Computed values

compound	space group	method	calculated band-gap energy [eV]
nitratine (NaNO3)	R-3c	r2SCAN+rVV10	3.65
TaO2Cl	P21/c	DFT-r2SCAN	2.93
Bi4Pt3Se3	P31m	DFT-HSE06	0.00
Co2NiB3	P21/m	DFT-r2SCAN	0.00
orthorhombic Tl<sub>2</sub>ThOF<sub>4</sub>	Amm2	DFT-r2SCAN	2.87
cubic Ra<sub>2</sub>BaTeO<sub>6</sub>	Fm-3m	DFT-HSE06	5.02
orthorhombic ordered K<sub>0.5</sub>Na<sub>0.5</sub>Te	Pmma	r2SCAN+rVV10	0.75
CsBa2Ta3O10	P4/mmm	DFT-HSE06	3.50